Simulation summary

At the r²SCAN+rVV10 level, HfO2 in space group Pca2₁ (No. 29) ((011) film, +1% epitaxial strain) shows a mean Born dynamical charge of Hf of 5.20 e and a mean Born dynamical charge of O of -2.60 e. At the r²SCAN+rVV10 level, tetragonal (P42/nmc) Hf0.5Zr0.5O2 with uncompensated vacancies on 3.12% of the O sites (clamped to the polar phase's (111) plane at +2% biaxial strain, in its own lowest orientation, one quasi-random Hf16Zr16O62 cell) (remark: the tetragonal cell is distorted, and is tetragonal only on average) shows a mean Born dynamical charge of Hf of 5.31 e, a mean Born dynamical charge of Zr of 5.05 e and a mean Born dynamical charge of O of -2.67 e.